| Compound | Case | Method | Remark | Result |
|---|---|---|---|---|
| bare MgO(100) | ligand transfer O* + SOF2 → O-SOF* + F*, which hands F to a top Mg atom (originally bonded to 5 O), 1.41 nm² cell | RPBE//r2SCAN+rVV10 | not checked against measurements; a halogen has also taken the site of a surface O; its electronic state is in doubt; other bonds change too | reaction energy referenced to the separated reactants -0.63 eV |
| (101)-oriented alpha-cristobalite SiO₂ with a silanol number of 4.9 OH/nm2 (all single silanols) | reaction O-GaMe2* + OH → O-GaMe(CH2)* + H2O (hydrogen abstraction by a radical; following O-H* + GaMe3 → O-GaMe2* + CH4; the grafted Ga is bonded to one O and one OH of the surface), cell area 1.63 nm² | r2SCAN+rVV10 | not checked against measurements | overall reaction energy ΔE (isolated reactants → isolated products) -0.76 eV; pre-desorption reaction energy E_rxn (vs. separated reactants) -1.02 eV; energy required to desorb the gaseous product 0.27 eV |
| N₂H₄* dissociation to 2 NH₂* on the Ru(0001) surface covered with 9.8 CO per nm² | supercell area of 1.02 nm² | optB88-vdW//rev-vdW-DF2 | not checked against measurements | reaction energy relative to isolated adsorbed species, without coadsorbate interactions -1.10 eV |
| SiH₃CH₃* → SiH₂CH₃* + H* over Si-terminated Mo₃Si(110) in the presence of 3.7 N(CH₃)₂ per nm² | supercell area of 1.35 nm² | rev-vdW-DF2 | not checked against measurements; the layer rearranges into a higher form than its reference, and a lower one may exist; the search may have missed a lower arrangement of the layer | reaction energy relative to isolated adsorbed species, without coadsorbate interactions 0.02 eV |
| reaction SiH2Cl2* → SiH2Cl* + Cl* on Si-terminated MnP-type RhSi(011) (axes b < a < c) precovered with 4.4 PF3 per nm² | supercell area of 1.58 nm² | RPBE//rev-vdW-DF2 | not checked against measurements | reaction energy relative to isolated adsorbed species, without coadsorbate interactions 0.91 eV |
| reaction cyclo[C(C)CHCHCHCH]* → CHCHC(C)CHCH* on Si-terminated HfSi(210) (axes b < c < a) | - | RPBE//rev-vdW-DF2 | not checked against measurements | reaction energy relative to isolated adsorbed species, without coadsorbate interactions 0.75 eV |
| MoSi₂(110) surface step SiCl₃I(a) → SiCl₃(a) + I(a) (tetragonal phase, Mo/Si-terminated) | - | optB88-vdW//rev-vdW-DF2 | not checked against measurements | reaction energy relative to isolated adsorbed species, without coadsorbate interactions -0.44 eV |
| dissociation of adsorbed CO₂ into CO* and O* on Al-terminated NiAl(100) | - | r2SCAN+rVV10//rev-vdW-DF2 | not checked against measurements | reaction energy relative to isolated adsorbed species, without coadsorbate interactions -0.74 eV |
| Si(110) (rest of the surface covered with H) | reaction GeCl3* + H* → GeCl2* + HCl(g) (elimination from an adsorbed fragment; the group's Cl leaves with the other site's H, and its Ge atom bonds to that site) at two bonded surface atoms (Ge-GeCl3 and Ge-H), cell area 1.25 nm² | RPBE//r2SCAN+rVV10 | not checked against measurements | reaction energy to the separated products 1.44 eV; reaction energy excluding product desorption 1.43 eV; energy required to desorb the gaseous product 0.01 eV |
| surface reaction Al(C₂H₅)₂(ads) + NiCl₂(ads) → Al(C₂H₅)₂Cl(ads) + NiCl(ads) on Al-terminated Ni₂Al₃(101̄1) | - | rev-vdW-DF2 | this method puts whole depositions too far uphill | reaction energy relative to isolated adsorbed species, without coadsorbate interactions -0.09 eV |
| Al(CH₃)₃I* dissociation into Al(CH₃)₂I* and CH₃* on Mo(111) | - | rev-vdW-DF2 | this method puts whole depositions too far uphill | reaction energy relative to isolated adsorbed species, without coadsorbate interactions -1.64 eV |
| reaction CoCl* → Co* + Cl* on the Co/Si-terminated CoSi₂(110) surface | - | rev-vdW-DF2 | this method puts whole depositions too far uphill | reaction energy relative to isolated adsorbed species, without coadsorbate interactions -0.51 eV |